With GGA-PBEsol, we obtain for the band of the symmetric Zn-F stretch of F bonded to two Zn (mixed with the skeletal bend at Zn bonded to two F and two O; 4 modes per cell) on fluorinated wurtzite ZnO(10-10), with 11.9 F per nm² (1.3 nm² cell) (remark: not checked against measurements) an absolute IR intensity A per cell (E-field perpendicular to the surface) of 150 km/mol.